Computed values

At the rigid-ion Morse (force field) level, ZnSiO3 in R32 shows a bulk elastic modulus of 220 GPa. Experiment gives ZnSiO3 (ilmenite) a bulk modulus of 216 GPa (K' assumed 4, static compression XRD).

According to SevenNet-0 (machine-learned potential), ZrSnGeSiO8 in No. 6 has a bulk elastic modulus of 212 GPa.

At the PET-OMAD-S (machine-learned potential) level, Zr3MoC4 in No. 12 shows a bulk elastic modulus of 237 GPa.

At the PBE level, MgLaAuAl in No. 216 shows a bulk elastic modulus of 62 GPa.

At the PET-MAD-S 1.6 (machine-learned potential) level, InN in F-43m shows a bulk elastic modulus of 138 GPa. Experimentally, InN (wurtzite, P63mc) has a bulk modulus of 139 GPa (X-ray).

According to PBEsol, TaMoN2 in No. 164 has a bulk elastic modulus of 364 GPa.

According to PET-MAD-S 1.6 (machine-learned potential), Ge3Si2C in No. 44 has a bulk elastic modulus of 102 GPa.

According to PET-OMat-S (machine-learned potential), CoPt2Ni2 in No. 44 has a bulk elastic modulus of 203 GPa.

At the PBE level, Mg6As2BiSb in No. 42 shows a bulk elastic modulus of 38 GPa.

At the LDA level, GeBiSbTe4 in No. 160 shows a bulk elastic modulus of 43 GPa.

According to MACE-MPA-0 (machine-learned potential), PtCuSn2 in No. 58 has a bulk elastic modulus of 98 GPa.

At the r2SCAN level, Zn3CdTe2Se2 in No. 42 shows a bulk elastic modulus of 53 GPa.